Computed values

O vacancy plus H close to the interface between monoclinic-phase HfO$_2$(001) and amorphous SiO$_2$, at a depth of 1.5 Å in monoclinic HfO$_2$ from interface 1 by HISS (remark: one site in one model; a metastable level in HSE06; the defect moves or rebonds away from this site; includes a wider rearrangement of the stack; the same calculation in HSE06 missed its lab check) => CTL (0/-1) relative to the m-HfO$_2$ VBM 5.32 eV